crystal  symmetry  method  formation energy per atom [eV/atom]
FrTl2NbS4  I-42m  PET-MAD-S 1.6 (machine-learned potential)  -1.0